Computed values

| crystal | case | theory | remark | result |
|---|---|---|---|---|
| α-cristobalite SiO₂(101) surface with 4.9 NH₂ groups per nm² | reaction N-H* + RuCp2 → N-Ru(C5H5)* + CpH (RuCp2 = bis(cyclopentadienyl)ruthenium), 1.63 nm² cell | HSE06-D3(BJ)//r2SCAN+rVV10 | not checked against measurements; the slab has a lower form; the surface is metastable, as it has a lower form | ΔE_r for forming the adsorbed products from the non-interacting reactants 1.19 eV; energy of the separated products relative to the separated reactants 2.27 eV; by-product desorption energy 1.08 eV |
| clean Ru(0001) surface | reaction Hf(NMe2)4 → C8H23HfN4* + H* (by C-H scission; Hf(NMe2)4 = tetrakis(dimethylamido)hafnium) at a full inhibitor layer of 1,3-diisopropylimidazol-2-ylidene (bound by IiPr → C9H15N2* + ½ H2; 1.9 per nm²), 1.57 nm² cell, gas at 10 Pa | transition-state theory on r2SCAN+rVV10 | not checked against measurements; with estimated vibrations | Arrhenius activation energy for reaction from the adsorbed state (250 °C) 1.16 eV; log10 of the first-order pre-exponential factor for reaction of the adsorbed species in s⁻¹ at 250 °C 8.6; common logarithm of the forward reaction rate coefficient (per second, from the adsorbed state) at 250 °C -2.6; log10 of the reactive uptake coefficient at 250 °C -15.4 |
| clean Ir(111) surface | reaction HfCl4 → HfCl3* + Cl* at a full inhibitor layer of aniline (bound by aniline → aniline*; 1.3 per nm²), less one molecule per cell,, 1.59 nm² cell, gas at 10 Pa | transition-state theory on optB88-vdW//r2SCAN+rVV10 | not checked against measurements; the product can fall back, so it assumes a further step that takes 1 s; with estimated vibrations | log10(net TOF / s⁻¹) at 150 °C, without competing reactions -3.6; log10(net TOF / s⁻¹) at 250 °C, without competing reactions -2.8; log10(net TOF / s⁻¹) at 350 °C, without competing reactions -2.2 |
| OH-terminated a-MoO₃ (4.1 OH/nm²) as a model for molybdenum native oxide | reaction [C2H5O]* + HfCl4 → Cl* + [C2H5O]HfCl3 at a full inhibitor layer of ethanol (bound by EtOH + OH* → C2H5O* + H2O; 3.4 per nm²), less one molecule per cell,, 1.46 nm² cell, gas at 10 Pa | transition-state theory on rev-vdW-DF2//r2SCAN+rVV10 | not checked against measurements; in the adsorbed product the ligand only bridges to the surface; one patch of a glass that a learned potential made; other bonds change too; with estimated vibrations | E_a for desorption of the gaseous product (Arrhenius, 250 °C) 1.41 eV; decadic logarithm of the rate constant for release of the gaseous product from the surface in s⁻¹ at 250 °C 6.0 |
| Si0.5Ge0.5(100), with OH on each dimer's Si and H on its Ge, on alternate sides of the row | reaction Ru(tmm)(CO)3 → Ru(tmm)(CO)2* + CO (Ru(tmm)(CO)3 = tricarbonyl(trimethylenemethane)ruthenium) at a full inhibitor layer of (dimethylamino)trimethylsilane (bound by SiMe3(NMe2) + H* → SiC3H9* + C2H7N; 3.3 per nm²), less one molecule per cell,, 1.22 nm² cell | HSE06-D3(BJ)//r2SCAN+rVV10 | not checked against measurements; one random arrangement of the alloy | energy of the separated products relative to the separated reactants 0.91 eV |
| bare cubic TaN(100), distorted | pentakis(dimethylamido)tantalum adsorbed on a full inhibitor layer of aniline (bound by aniline → C6H6N* + ½ H2; 3.9 per nm²), 1.54 nm² cell | rev-vdW-DF2//r2SCAN+rVV10 | not checked against measurements; its electronic state is in doubt; the ideal slab's distortion is peculiar to this cell | molecular E_ads, negative for exothermic adsorption -0.60 eV |
| clean W(110) surface | reaction [C4H9S]* + Hf(NMe2)4 → NMe2* + [C4H9S]Hf(NMe2)3 (Hf(NMe2)4 = tetrakis(dimethylamido)hafnium) at a full inhibitor layer of butanethiol (bound by BuSH → C4H9S* + ½ H2; 6.1 per nm²), 1.48 nm² cell | rev-vdW-DF2//r2SCAN+rVV10 | not checked against measurements; an inhibitor lifts off the surface, over an unknown barrier; from a constrained structure, not a true saddle | ΔE‡ relative to the separated reactants 8.07 eV; E_TS − E_IS, with the adsorbed state as initial state (IS) 8.48 eV |
| bare Mo(110) versus α-cristobalite SiO2(101) with 4.9 OCH3 per nm² | initial uptake of Mo(CO)6 with no inhibitor, precursor at 10 Pa | transition-state theory on r2SCAN+rVV10 (no better than guessing on published processes) | this method missed its lab check on sticking probabilities; first steps on ideal surfaces, not a film's selectivity; this approach missed its lab check on selectivity; uptake on Mo(110) may be too high; uptake on methoxylated cristobalite may be too low | log10 of the uptake rate on Mo(110) over that on methoxylated cristobalite (150 °C) 15.0; log10 of the uptake rate on Mo(110) over that on methoxylated cristobalite (250 °C) 12.9; log10 of the uptake rate on Mo(110) over that on methoxylated cristobalite (350 °C) 11.5 |
| m-ZrO₂(1̄11) hydroxylated with 4.5 bridging OH nm⁻² | tetrakis(dimethylamido)zirconium adsorbed on a full inhibitor layer of acetylacetone (enol) (bound by Hacac + OH* → C5H7O2* + H2O; 3.0 per nm²), 1.33 nm² cell | transition-state theory on optB88-vdW//r2SCAN+rVV10 | not checked against measurements; with estimated vibrations | base-10 logarithm of the rate constant for desorption of the intact molecule in s⁻¹ at 150 °C 10.2; base-10 logarithm of the rate constant for desorption of the intact molecule in s⁻¹ at 250 °C 11.9; base-10 logarithm of the rate constant for desorption of the intact molecule in s⁻¹ at 350 °C 13.0 |
| pristine NiSi(010) in the Pnma setting, where b is the smallest lattice parameter | reaction MoCl5 → MoCl4* + Cl* at a full inhibitor layer of (dimethylamino)trimethylsilane (bound by SiMe3(NMe2) → SiC5H14N* + ½ H2; 0.9 per nm²), 1.13 nm² cell | r2SCAN+rVV10 | not checked against measurements; an unconfirmed saddle; the slab has a lower form | E_TS − E_IS, with the adsorbed state as initial state (IS) 0.50 eV |
| amorphous Al₂O₃ surface with an OH density of 7.2 nm⁻² | reaction MoCl5 → MoCl4* + Cl* at a full inhibitor layer of FC6H4NH2 (bound by FC6H4NH2 + OH* → C6H5NF* + H2O; 3.6 per nm²), less one molecule per cell,, 1.11 nm² cell | rev-vdW-DF2//r2SCAN+rVV10 | not checked against measurements; an unconfirmed saddle; one patch of a glass that a learned potential made; the slab has a lower form | ΔE‡ relative to the separated reactants -0.06 eV; E_TS − E_IS, with the adsorbed state as initial state (IS) 0.76 eV; TS energy on the inhibited surface relative to that on the uninhibited surface, each at its best site 1.35 eV |
| clean TiN (100) facet | reaction [C5H8N]* + Ru(EtCp)2 → EtCp* + [C5H8N]Ru(EtCp)* (Ru(EtCp)2 = bis(ethylcyclopentadienyl)ruthenium) at a full inhibitor layer of pentanenitrile (bound by BuCN → C5H8N* + ½ H2; 2.8 per nm²), less one molecule per cell,, 1.78 nm² cell, gas at 10 Pa | transition-state theory on optB88-vdW//r2SCAN+rVV10 | not checked against measurements; from a constrained structure, not a true saddle; its electronic state is in doubt; the constraint may raise the top; with estimated vibrations | log10(net TOF / s⁻¹) at 150 °C, without competing reactions -21.1; log10(net TOF / s⁻¹) at 250 °C, without competing reactions -14.7; log10(net TOF / s⁻¹) at 350 °C, without competing reactions -12.3 |
| β-Si3N4(0001) with 6.0 OH and 6.0 NH per nm², carrying the product of O-H* + Mo(NMe2)4 → O-Mo(NMe2)3* + HNMe2 | reaction Mo(NMe2)3* + H2 → MoH(NMe2)2* + HNMe2, 1.50 nm² cell | rev-vdW-DF2//r2SCAN+rVV10 | not checked against measurements; a bond of the adsorbed molecule is much longer than in the gas; the precursor's own reaction is doubtful; the slab has a lower form | E_TS − E_IS, with the adsorbed state as initial state (IS) 1.08 eV |
| bare Mo(110) | reaction MoO2Cl2 → MoO2Cl* + Cl* at a full inhibitor layer of CF3C2H4SH (bound by CF3C2H4SH → C3H4SF3* + ½ H2; 5.9 per nm²), 1.54 nm² cell | optB88-vdW//r2SCAN+rVV10 | not checked against measurements; from a constrained structure, not a true saddle; the inhibitors move aside, over an unknown barrier; the top may be a constrained point on the way into the layer | ΔE‡ relative to the separated reactants 2.93 eV |
| clean Cu(111) surface | (1-ethyl-1,4-cyclohexadiene)(ethylbenzene)ruthenium adsorbed on a full inhibitor layer of pyridine (bound by pyridine → C5H4N* + ½ H2; 4.7 per nm²), less one molecule per cell,, 1.48 nm² cell | transition-state theory on r2SCAN+rVV10 | not checked against measurements; with estimated vibrations | Arrhenius desorption activation energy of the intact molecule at 250 °C 0.82 eV; log10 of the frequency factor for molecular desorption in s⁻¹ at 250 °C 19.1; base-10 logarithm of the rate constant for desorption of the intact molecule in s⁻¹ at 150 °C 9.3; base-10 logarithm of the rate constant for desorption of the intact molecule in s⁻¹ at 250 °C 11.2; base-10 logarithm of the rate constant for desorption of the intact molecule in s⁻¹ at 350 °C 12.4 |
| bare Co(0001) | reaction CoCp(CO)2 → Co(CO)2* + C5H5* (CoCp(CO)2 = dicarbonyl(cyclopentadienyl)cobalt) at a full inhibitor layer of aniline (bound by aniline → C6H6N* + ½ H2; 2.0 per nm²), less one molecule per cell,, 1.47 nm² cell, gas at 10 Pa | transition-state theory on rev-vdW-DF2//r2SCAN+rVV10 | not checked against measurements; from a constrained structure, not a true saddle; other bonds change too; the product can fall back, so it assumes a further step that takes 1 s; with estimated vibrations | log10(net TOF / s⁻¹) at 150 °C, without competing reactions -9.6; log10(net TOF / s⁻¹) at 250 °C, without competing reactions -7.7; log10(net TOF / s⁻¹) at 350 °C, without competing reactions -6.4 |
| bare β-Mo2N(001) | reaction Hf(NMe2)4 → C8H23HfN4* + H* (by C-H scission, on the surface's metal atoms; Hf(NMe2)4 = tetrakis(dimethylamido)hafnium), 1.44 nm² cell | RPBE//r2SCAN+rVV10 | r2SCAN+rVV10 missed its lab check on barriers; its electronic state is in doubt; r2SCAN+rVV10's magnetism here may be an artefact; the slab has a lower form | E_TS − E_IS, with the adsorbed state as initial state (IS) 0.69 eV; ΔE‡ relative to the separated reactants 0.68 eV |
| clean Rh(111) surface | reaction Ru(EtCp)2 → Ru(EtCp)* + EtCp* (Ru(EtCp)2 = bis(ethylcyclopentadienyl)ruthenium), 0.99 nm² cell | r2SCAN+rVV10 | crowded by its periodic images; r2SCAN+rVV10's magnetism here may be an artefact | Bader charge of the reacting Rh atom at the transition state 0.07 e; Bader charge of the reacting Ru atom at the transition state 0.50 e |
| bare C54-TiSi2(001) | reaction Ru(C6H6)(chd) → Ru(C6H6)* + chd* (Ru(C6H6)(chd) = (benzene)(1,3-cyclohexadiene)ruthenium), 1.57 nm² cell | rev-vdW-DF2//r2SCAN+rVV10 | not checked against measurements; the slab has a lower form | ΔE_r for forming the adsorbed products from the non-interacting reactants -4.13 eV |
| hydroxylated (0001) surface of hexagonal La₂O₃ with 10.0 OH groups per nm² | reaction HfCl4 → HfCl3* + Cl* at a full inhibitor layer of butanethiol (bound by BuSH + OH* → C4H9S* + H2O; 5.8 per nm²), less one molecule per cell,, 1.20 nm² cell | r2SCAN+rVV10 | other bonds change too; the inhibitors move aside, over an unknown barrier; the slab has a lower form; the surface has many forms, and lower ones may exist | length of the reacting Hf–O bond in the transition-state structure 2.08 Å; length of the reacting Cl–La bond in the transition-state structure 2.89 Å; length of the reacting Hf–Cl bond in the transition-state structure 3.43 Å; length of the reacting O–La bond in the transition-state structure 4.04 Å |
| amorphous Ta₂O₅ with adsorbed O-Ru(EtCp)* (OH density 4.7 per nm²) from the reaction of Ru(EtCp)(dmpd) with O-H* that releases dimethylpentadiene (Hdmpd) | H2 adsorbed, 1.27 nm² cell | transition-state theory on HSE06-D3(BJ)//r2SCAN+rVV10 | not checked against measurements; a bond of the adsorbed molecule is much longer than in the gas; one patch of a glass that a learned potential made; the precursor's own reaction is doubtful; the slab has a lower form | Arrhenius desorption activation energy of the intact molecule at 250 °C 0.43 eV; base-10 logarithm of the rate constant for desorption of the intact molecule in s⁻¹ at 150 °C 10.4; base-10 logarithm of the rate constant for desorption of the intact molecule in s⁻¹ at 250 °C 11.3; base-10 logarithm of the rate constant for desorption of the intact molecule in s⁻¹ at 350 °C 12.0; base-10 logarithm of the rate constant for desorption of the intact molecule in s⁻¹ at 450 °C 12.5 |
| Cu₂O(100) surface with 5.6 bridging OH per nm² (a model of copper's native oxide), on which O-H* + MoF₆ has given O-MoF₅* + HF, carrying that product | H2 adsorbed, 1.43 nm² cell | transition-state theory on HSE06-D3(BJ)//r2SCAN+rVV10 | not checked against measurements; its electronic state is in doubt; the precursor's own reaction is doubtful | base-10 logarithm of the rate constant for desorption of the intact molecule in s⁻¹ at 150 °C 12.6; base-10 logarithm of the rate constant for desorption of the intact molecule in s⁻¹ at 250 °C 12.6; base-10 logarithm of the rate constant for desorption of the intact molecule in s⁻¹ at 350 °C 12.6; base-10 logarithm of the rate constant for desorption of the intact molecule in s⁻¹ at 450 °C 12.5 |
| disordered RuO₂ adlayer on Ru(0001) with surface OH coverage of 3.8 per nm² (model of native RuOx on Ru) | tetrakis(dimethylamido)zirconium adsorbed, 1.57 nm² cell | RPBE//r2SCAN+rVV10 | not checked against measurements; includes a change of the surface's moments; includes a rearrangement of the surface; its electronic state is in doubt; one patch of a glass that a learned potential made | molecular E_ads, negative for exothermic adsorption -0.39 eV |
| amorphous HfO₂ with a surface F density of 6.7 nm⁻² | reaction F* + Hf(MeCp)2Me(OMe) → OMe* + Hf(MeCp)2MeF (Hf(MeCp)2Me(OMe) = methoxo(methyl)bis(methylcyclopentadienyl)hafnium), 1.19 nm² cell, gas at 10 Pa | transition-state theory on r2SCAN+rVV10 | not checked against measurements; one patch of a glass that a learned potential made; the slab has a lower form | E_a for desorption of the gaseous product (Arrhenius, 250 °C) 1.04 eV; log10 of the pre-exponential factor for product desorption in s⁻¹ at 250 °C 19.3; decadic logarithm of the rate constant for release of the gaseous product from the surface in s⁻¹ at 250 °C 9.3 |